DFT results

Within ωB97X-D3(BJ), the transition state of the gas-phase oxygen transfer WCp2 + N2O → WOCp2 + N2 (singlet path) (remark: spin-contaminated) is found to have an imaginary frequency magnitude of 180 cm-1, an overall charge on the first reactant's atoms by Hirshfeld (stockholder) partitioning of -0.08 e and an absolute net spin density on the first-reactant fragment of 0.00. the first transition state for Hf-O bond cleavage by F⁻ in the HfO2 cluster model Hf(OH)3-OHf(OH)3 in water (3 further explicit waters, etchant at 1 mol/L, a path on which the metal first binds the new group; at this point: Hf-F forms) was studied in B3LYP-D4/C-PCM, where its imaginary frequency magnitude equals 49 cm-1 and its attack angle relative to the bond to the leaving group equals 91 deg. Within ωB97X-D3(BJ), the transition state of the gas-phase ligand exchange ReCl5 + Al(CH3)3 → Re(CH3)Cl4 + Al(CH3)2Cl (triplet path, step 2 of 2) is found to have an imaginary frequency magnitude of 44 cm-1, an overall charge on the first reactant's atoms by Hirshfeld (stockholder) partitioning of -0.04 e and a spin density summed over the first reactant's atoms of 1.94. Within B3LYP-D4/C-PCM, the first transition state in the aqueous cleavage of the Al-O bond of AlF2(H2O)-OAl(OH)2(H2O) (a cluster model of Al2O3) by H3PO4 (3 further explicit waters, etchant at 1 mol/L, a path on which the metal first binds the new group; at this point: Al-O forms) is found to have an imaginary frequency magnitude of 111 cm-1. the transition state of the gas-phase abstraction Cu(Me-amd) + H → Cu(CH3NC(CH2)NCH3) + H2 (doublet path; Me-amd: N,N'-dimethylacetamidinate) was studied in ωB97X-D3(BJ), where its imaginary frequency magnitude equals 1481 cm-1, its overall charge on the first reactant's atoms by Hirshfeld (stockholder) partitioning equals 0.02 e and its spin density summed over the first reactant's atoms equals 0.57. the saddle point for the gas-phase RuOF4 + Al(CH3)2Cl → RuOClF3 + Al(CH3)2F ligand-exchange reaction (2-step reaction in the singlet state, step 2) was studied in ωB97X-D3(BJ), where its imaginary frequency magnitude equals 123 cm-1 and its overall charge on the first reactant's atoms by Hirshfeld (stockholder) partitioning equals -0.06 e. the transition state of the gas-phase abstraction Sc(Me-amd)3 + H → Sc(CH3NC(CH3)NCH2)(Me-amd)2 + H2 (doublet path; Me-amd: N,N'-dimethylacetamidinate) was studied in ωB97X-D3(BJ), where its imaginary frequency magnitude equals 844 cm-1, its overall charge on the first reactant's atoms by Hirshfeld (stockholder) partitioning equals 0.05 e and its spin density summed over the first reactant's atoms equals 0.46. the transition state of the gas-phase ligand exchange Ru(acac)2(CO)2 + AlCl3 → Ru(acac)Cl(CO)2 + Al(acac)Cl2 (singlet path, step 1 of 2; acac: acetylacetonate) was studied in ωB97X-V, where its imaginary frequency magnitude equals 74 cm-1 and its overall charge on the first reactant's atoms by Hirshfeld (stockholder) partitioning equals 0.33 e. Within ωB97X-D3(BJ), the transition state of the gas-phase oxidative addition Ir(acac)(cod) + N2H4 → Ir(acac)(NH2)2(cod) (singlet path; acac: acetylacetonate, cod: 1,5-cyclooctadiene) (remark: spin-contaminated) is found to have an imaginary frequency magnitude of 773 cm-1, an overall charge on the first reactant's atoms by Hirshfeld (stockholder) partitioning of -0.11 e and an absolute net spin density on the first-reactant fragment of 0.34. Within ωB97X-D3(BJ), the transition state of the gas-phase protolysis MoHCp2F + HF → MoCp2F2 + H2 (singlet path) is found to have an imaginary frequency magnitude of 666 cm-1, a r(Mo–H) for the extra bond linking the two reactants of 2.31 Å, a MBO(Mo–H) for the additional bond between reactants 1 and 2 of 0.16 and an overall charge on the first reactant's atoms by Hirshfeld (stockholder) partitioning of 0.49 e.